rev-vdW-DF2 run on Al(CH3)2F_ads on rhodium (211) (remark: this method missed its lab check on binding energies; some starts fell apart, so it may be short-lived) finished: harmonic free energy of adsorption at 10 Pa (200 °C) = -1.02 eV, harmonic free energy of adsorption at 10 Pa (300 °C) = -0.76 eV, harmonic free energy of adsorption at 10 Pa (400 °C) = -0.50 eV